Simulation summary

At the r²SCAN+U level, NaCu2O2 (Pnma) shows a calculated direct gap Eg^dir of 1.71 eV.

According to HSE06, monoclinic C8H7ClO3 (P21) has a calculated energy gap of 4.96 eV.

At the r²SCAN level, Y3Au4Ge4 (Immm) shows an interband part of Im ε(ω) at a photon energy of 0.5 eV of 37, an interband part of Im ε(ω) at a photon energy of 0.75 eV of 22, an interband part of Im ε(ω) at a photon energy of 1 eV of 22, an interband part of Im ε(ω) at a photon energy of 1.25 eV of 23, an interband part of Im ε(ω) at a photon energy of 1.5 eV of 25 and an interband part of Im ε(ω) at a photon energy of 2 eV of 21.

At the r²SCAN level, orthorhombic H2 O3 P1 Tl1 (Pna21) shows a heat of formation of -1.43 eV/atom.

At the r²SCAN level, monoclinic Cd2 O17 P6 (P21/c) shows a P–O nearest-neighbor distance of 1.46 Å and a Cd–O nearest-neighbor distance of 2.22 Å.

At the r²SCAN level, In5GaSn2 (Pbam) shows a R at λ = 450 nm of 90 %, a R at λ = 550 nm of 89 %, a R at λ = 633 nm of 88 % and a R at λ = 650 nm of 89 %.

According to r²SCAN+U, monoclinic bismuth manganese oxide BiMn7O12 (C2/m) has a heat of formation of -1.92 eV/atom.

At the r²SCAN level, hexagonal terbium manganese germanide TbMn6Ge6 (P6/mmm) shows a ħω_p of 2.04 eV, an RMS Fermi velocity of 3.16 ×10⁵ m/s, a λ × ρ0 of 38.9 ×10⁻¹⁶ Ω m², a lowest plasma frequency ωp of 1.24 eV, a largest principal value of ωp of 2.34 eV and a resistivity × MFP along the best axis of 30.2 ×10⁻¹⁶ Ω m².

At the r²SCAN level, trigonal ordered Na2Ba0.25Sr0.75 (P3m1) shows an interband part of Im ε(ω) at a photon energy of 3 eV of 1.2 and an interband part of Im ε(ω) at a photon energy of 5 eV of 0.59.

At the r²SCAN+rVV10 level, Tl2Pb2InBr7 (Imm2) shows an energy above the convex hull of 109 meV/atom, a cohesion energy of 2.87 eV/atom, a calculated density of 5.48 g/cm^3 and a formation energy E_f calculated with spin–orbit coupling (SOC) of -0.802 eV/atom.

At the r²SCAN+U level, orthorhombic lead copper cobalt fluoride PbCuCo2F8 (Cmmm) shows a calculated energy gap of 1.22 eV.

At the r²SCAN level, tetragonal hafnium cobalt boride Hf2CoB2 (P4/mbm) shows an absolute value of the spin moment μS at the Co site (SOC included) of 1.50 μ_B and a total spin magnetization with SOC of 1.30 μB per formula unit.

At the r²SCAN level, rhombohedral Zr-Cu-Zn compound Zr2CuZn16 (R3m) shows a mean atomic volume of 14.5 Å3/atom.

At the r²SCAN level, TiTa2NbB4 (Pmm2) shows a lightness (L*) of 75, an a* of 2, a b* of 5 and a chroma in the CIE L*a*b* colour space of 5.

At the r²SCAN level, MgIn2TiO6 (R3) shows a mean atomic volume of 11.4 Å3/atom.

At the r²SCAN+rVV10 level, monoclinic cesium molybdenum sulfide Cs3MoS3 (C2/m) shows an energy above the convex hull of 0.0 meV/atom, a cohesion energy of 3.71 eV/atom and a calculated density of 4.03 g/cm^3.

According to r²SCAN+rVV10, triclinic Nd2(C2O4)3·6H2O (P-1) has a density-of-states mass of conduction electrons of 12 m0, an effective DOS Nc (T = 300 K) of 1e+21 per cm³, an energy separation between the two lowest conduction bands of 0.16 eV, a hole effective mass of 4.3 m0, a hole DOS effective mass of 8.4 m0 and a valence band effective density of states Nv at 300 K of 6.1e+20 per cm³.

According to r²SCAN, orthorhombic Na1 O1 Pa1 Se2 (Cmcm) has a heat of formation of -2.15 eV/atom.

At the r²SCAN+rVV10 level, Sr3Pd (Cmcm) shows a ratio of absorption cross-section to particle volume for a small sphere suspended in water at wavelengths of 400 to 700 nm of 47 μm²/μm³ and a ratio of absorption cross-section to particle volume for a small sphere suspended in water at wavelengths of 700 to 1350 nm of 7.3 μm²/μm³.

According to r²SCAN, tetragonal lithium tin fluoride Li2SnF6 (P42/mnm) has an in-plane (ab) electron effective mass of 0.82 m0 and an electron m* (∥ c) of 0.79 m0.

According to r²SCAN, tetragonal Ca2 O1 Se1 (P4/nmm) has a VB1–VB2 splitting of 0.02 eV.

According to r²SCAN, tetragonal Hf-Ta-Rh compound Hf2Ta2Rh (I4/mmm) has a modulus of the tantalum nuclear quadrupole coupling e²Qq/h of 1560 MHz, a position of the highest-frequency peak in the tantalum NQR spectrum of 334 MHz, a Vzz at the Rh nucleus of -7.03 ×10²¹ V/m² and an asymmetry parameter η of the Rh EFG tensor of 0.00.

At the r²SCAN level, monoclinic W-Ru-Pt compound WRuPt4 (C2/m) shows a heat of formation of -0.19 eV/atom.

At the r²SCAN level, orthorhombic Sr-Mg-Cu compound SrMg4Cu (Pmma) shows a shear modulus of 22.2 GPa, an E of 55.2 GPa, a Poisson's ratio of 0.24, a calculated density of 2.79 g/cm^3, a bulk modulus (K) of 35.5 GPa and an A^U of 0.99.